Simulation summary

| formula | space group | case | theory | remark | result |
|---|---|---|---|---|---|
| Pb4S4Se3Sn4Te | R3m | - | PET-OMat-S (machine-learned potential) | - | bulk modulus 32 GPa |
| ordered Hf0.5Zr0.5O2 | I-4m2 | (100) face, 4.0 Å thick film | HSE06@PBE | - | electron affinity 2.23 eV |
| CdMg3O8SiSn | R3m | - | PBE | doubtful: it includes the strain energy of another functional's geometry | energy of formation -2.18 eV per atom |
| Bi2Se2S | P2/m | - | PBE+D3(BJ) | - | energy of formation -0.41 eV per atom |
| HgPd2Te3 | P-3m1 | - | PET-OMat-S (machine-learned potential) | - | shear modulus (Hill average) 16.02 GPa; Young's modulus (Hill average) 43.16 GPa; elastic constant C11 82.49 GPa; elastic constant C12 41.43 GPa; elastic constant C13 35.41 GPa; elastic constant C33 51.00 GPa |
| C2N3Ti5 | C2/m | (100) face, 13.4 Å thick film | PBEsol | - | work function 3.27 eV |
| NbS3SeSn | Pm | sheet, 1 monolayer | rVV10 | doubtful: it includes the strain energy of another functional's geometry | cleavage energy 0.37 J/m² |
| bcc Fe | Im-3m | (001) surface, 7.0 Å film | PBEsol | - | net moment 2.56 μB per atom |
| L12 Pt3Zn | - | (111) face, 11.2 Å thick film | MACE-MPA-0 (machine-learned potential) | - | surface energy 1.46 J/m² |
| PtCoO2 | R-3m | - | rev-vdW-DF2 | doubtful | density of states within about 0.2 eV of the Fermi level 0.177 states/eV per atom; mean Fermi velocity 5.982 10⁵ m/s |
| tetragonal YOCl | P4/nmm | (100) surface, 3.9 Å film | PBE0@PBE | - | computed band gap 7.28 eV |
| stannite Cu2CdSnSe4 | I-42m | In substituting for Sn, 1 in 4 | PBEsol | - | lattice constant a 5.781 Å; lattice constant c 11.49 Å; mean distance from the doped site to its 4 nearest neighbours 2.592 Å; change in volume per atom -0.209 % |